Computed values

GGA-PBEsol predicts that Au_La[0] (17-fold site) in La₃Au₈In₃ (P-1) (28-atom supercell) has an electronic DOS in a window of about ±0.4 eV centered on the Fermi energy of 0.483 states/eV per atom.
LDA gives Ti₅Hf₂C₂N₅ (P-1) an electronic DOS in a window of about ±0.4 eV centered on the Fermi energy of 0.325 states/eV per atom.
r²SCAN gives Ag_Rh[0] in Mg₄Rh₂Ag₃ (P-3m1) (36-atom supercell) an electronic DOS in a window of about ±0.4 eV centered on the Fermi energy of 0.299 states/eV per atom.
r²SCAN gives Ag_Au (8-fold site) in MgAu₆ (P4/mmm) (1 out of 24) an electronic DOS in a window of about ±0.4 eV centered on the Fermi energy of 0.265 states/eV per atom.
HSE predicts that W₅Mo₇ (C2/m) has an electronic DOS in a window of about ±0.4 eV centered on the Fermi energy of 0.406 states/eV per atom.
GGA-PBEsol predicts that Ag_Nb in A15 Nb₃Al (Pm-3n) (1 out of 24) has an electronic DOS in a window of about ±0.4 eV centered on the Fermi energy of 1.047 states/eV per atom.
GGA-PBEsol predicts that monoclinic EuNbO₄ has an electronic DOS in a window of about ±0.4 eV centered on the Fermi energy of 1.049 states/eV per atom, a spin polarisation near the Fermi level of 99.80 % and a maximum local spin moment of 6.030 μB.
r²SCAN predicts that L12 Fe₃Ge has an electronic DOS in a window of about ±0.4 eV centered on the Fermi energy of 0.466 states/eV per atom, a spin polarisation near the Fermi level of -4.43 %, a Hill-averaged shear modulus GH of 72.99 GPa, an aggregate Young's modulus Y (VRH) of 190.8 GPa, a stiffness matrix element C11 of 217.0 GPa and a stiffness matrix element C12 of 138.5 GPa.
r²SCAN predicts that Ge_As in Ba₂Au₂SnAs (P-6m2) (1 out of 4) has an electronic DOS in a window of about ±0.4 eV centered on the Fermi energy of 0.528 states/eV per atom.
MS-B86bl predicts that Al_Fe in HfTaFe₄ (F-43m) (1 out of 16) has an electronic DOS in a window of about ±0.4 eV centered on the Fermi energy of 0.738 states/eV per atom, a spin polarisation near the Fermi level of -15.04 % and a maximum local spin moment of 1.985 μB.
MS1 predicts that SrZnSb2 (P4/nmm) (remark: doubtful) has an electronic DOS in a window of about ±0.4 eV centered on the Fermi energy of 0.174 states/eV per atom.
HSE gives Cl_S in TiSn₃S₄Te₄ (C2/m) (1 out of 12) an electronic DOS in a window of about ±0.4 eV centered on the Fermi energy of 0.266 states/eV per atom.
HSE gives Ti₄MoAl₃ (Cm) an electronic DOS in a window of about ±0.4 eV centered on the Fermi energy of 0.558 states/eV per atom.
HISS gives a neutral P interstitial in WP2 (C2/m) (36-atom cell) an electronic DOS in a window of about ±0.4 eV centered on the Fermi energy of 0.205 states/eV per atom.
GGA-PBEsol gives Cd₂SnGeAs₄ (P-42m) an electronic DOS in a window of about ±0.4 eV centered on the Fermi energy of 0.199 states/eV per atom and a mixing energy relative to CdGeAs₂ and CdSnAs₂ in the P-4m2 structure of 1.823 meV/atom.
LDA gives IrRhZnAl (P-43m) an electronic DOS in a window of about ±0.4 eV centered on the Fermi energy of 0.323 states/eV per atom.
HSE predicts that v_Zr[0] (site 1 of 2) in ordered Zr₀.₇₅Ti₀.₂₅N (I4/mmm) (32-atom supercell) has an electronic DOS in a window of about ±0.4 eV centered on the Fermi energy of 0.270 states/eV per atom.
optB86b-vdW gives CaPtGa (P-6m2) an electronic DOS in a window of about ±0.4 eV centered on the Fermi energy of 0.551 states/eV per atom.
GGA-PBEsol predicts that Ba6Au3Cu9Zn2As10 (P2) (far pair) has an electronic DOS in a window of about ±0.4 eV centered on the Fermi energy of 0.312 states/eV per atom.
r²SCAN gives B substituting for C (next to 2 Nb, 3 Ta and 1 Ti) in Ta3Nb2TiC6 (P-1) (1 in 12) an electronic DOS in a window of about ±0.4 eV centered on the Fermi energy of 0.324 states/eV per atom.
HSE gives Sb_Si in A15 Mo₃Si (1 out of 8) an electronic DOS in a window of about ±0.4 eV centered on the Fermi energy of 0.399 states/eV per atom.
r²SCAN predicts that Sr2Pd (Pnma) has an electronic DOS in a window of about ±0.4 eV centered on the Fermi energy of 0.526 states/eV per atom.
LDA gives Mo₈Cr (I4/mmm) an electronic DOS in a window of about ±0.4 eV centered on the Fermi energy of 0.728 states/eV per atom.
HSE12 predicts that Pt3Ag (C2/m) has an electronic DOS in a window of about ±0.4 eV centered on the Fermi energy of 0.625 states/eV per atom.
r²SCAN gives Pd_Cu (next to 4 Ag and 8 Cu) in AgCu₃ (C2/m) (8.33% Pd doping) an electronic DOS in a window of about ±0.4 eV centered on the Fermi energy of 0.279 states/eV per atom.
r²SCAN gives In₄HgTe₃ (P2/c) an electronic DOS in a window of about ±0.4 eV centered on the Fermi energy of 0.351 states/eV per atom.
LDA (VWN) gives TaCrP (P-62m) an electronic DOS in a window of about ±0.4 eV centered on the Fermi energy of 0.784 states/eV per atom and a maximum local spin moment of 0.010 μB.
GGA-PBEsol gives substitutional vanadium on the Ta site in TaWMo₃ (I4mm) (20% V doping) an electronic DOS in a window of about ±0.4 eV centered on the Fermi energy of 0.463 states/eV per atom.
r2SCAN+SOC gives Zn_Pd[0] (next to 4 Mo and 8 Pd) in MoPd₆Zn (P4/mmm) (32-atom supercell) an electronic DOS in a window of about ±0.4 eV centered on the Fermi energy of 0.562 states/eV per atom.
r²SCAN predicts that FeCu2Al4 (I4/mmm) has an electronic DOS in a window of about ±0.4 eV centered on the Fermi energy of 0.469 states/eV per atom.
GGA-PBEsol predicts that v_In[0] (site 1 of 5) in In₁₂GaSn₃ (P4/mmm) (32-atom supercell) has an electronic DOS in a window of about ±0.4 eV centered on the Fermi energy of 0.510 states/eV per atom.
HSE gives a neutral Ti vacancy in MgZr3Ti2 (P4/mmm) (24-atom cell) an electronic DOS in a window of about ±0.4 eV centered on the Fermi energy of 0.724 states/eV per atom.